Calculated properties

CdO in Fm-3m, -0.8% uniaxial strain along [001] by r2SCAN => energy relative to the unstrained cell 0.384 meV/atom, uniaxial stress, positive in tension -1.196 GPa, density of states within about 0.2 eV of the Fermi level 0.044 states/eV per atom
zinc-blende magnesium selenide, +2.4% biaxial strain in the (111) plane by r²SCAN+D3(BJ) => energy relative to the unstrained cell 8.425 meV/atom, mean in-plane stress, positive in tension 2.132 GPa
trigonal Al2BP2As in P3m1, no. 156, -1% biaxial strain in the (10-10) plane by r2SCAN => energy relative to the unstrained cell 2.606 meV/atom, mean in-plane stress, positive in tension -2.272 GPa
WPd3 in I4/mmm, -1% uniaxial strain along [110] by PET-OMAD-S (machine-learned potential) => energy relative to the unstrained cell 1.238 meV/atom, uniaxial stress, positive in tension -2.860 GPa
SiSn in Fmmm, +1.6% biaxial strain in the (010) plane, other dimensions held by GFN1-xTB (tight binding) (remark: doubtful: it relaxed to a cell whose proportions differ from the given one's by over 8%) => energy relative to the unstrained cell 6.215 meV/atom, mean in-plane stress, positive in tension 2.081 GPa
monoclinic NiCo2Ru2 in P2/m, no. 10, -1% biaxial strain in the (001) plane by HSE06 (remark: doubtful) => energy relative to the unstrained cell 6.407 meV/atom, mean in-plane stress, positive in tension -3.032 GPa
orthorhombic NiCu3La6 in Amm2, no. 38, +0.5% uniaxial strain along [010] by HSE12s+SOC => energy relative to the unstrained cell 0.095 meV/atom, uniaxial stress, positive in tension 0.242 GPa
2H-silicon carbide, -4.5% uniaxial strain along [0001] by AM05 => energy relative to the unstrained cell 36.58 meV/atom, uniaxial stress, positive in tension -25.18 GPa
RbSc2Cl7 in Cmmm, +3% biaxial strain in the (001) plane, other dimensions held by PET-OMat-S (machine-learned potential) => energy relative to the unstrained cell 12.94 meV/atom, mean in-plane stress, positive in tension 2.358 GPa
trigonal Zr3S2Se4 in P-3m1, no. 164, +2% biaxial strain in the (0001) plane by SCAN+rVV10 => energy relative to the unstrained cell 8.520 meV/atom, mean in-plane stress, positive in tension 2.734 GPa
D019 GaFe3, -0.8% uniaxial strain along [0001] by PET-OMat-S (machine-learned potential) => energy relative to the unstrained cell 0.557 meV/atom, uniaxial stress, positive in tension -1.804 GPa
trigonal B6Sb5P in P31m, no. 157, +1.5% shear strain between [11-20] and [0001] by PET-OMAD-S (machine-learned potential) => energy relative to the unstrained cell 0.705 meV/atom, shear stress 0.977 GPa
monoclinic yttrium pentaphosphide in P2_1/m, no. 11, +1.6% uniaxial strain along [010] by SG4 => energy relative to the unstrained cell 2.287 meV/atom, uniaxial stress, positive in tension 2.419 GPa
rhombohedral SnPb3O6 in R-3, no. 148, -1% uniaxial strain along [11-20] by r2SCAN => energy relative to the unstrained cell 0.581 meV/atom, uniaxial stress, positive in tension -1.282 GPa
monoclinic Ir3Rb2CsS6 in Cm, no. 8, +2% biaxial strain in the (001) plane by PET-MAD-S 1.6+D3(BJ) (machine-learned potential) => energy relative to the unstrained cell 8.735 meV/atom, mean in-plane stress, positive in tension 3.213 GPa
MgCd2HgSe4 in I-42m, -2.4% biaxial strain in the (001) plane by LDA => energy relative to the unstrained cell 4.532 meV/atom, mean in-plane stress, positive in tension -1.132 GPa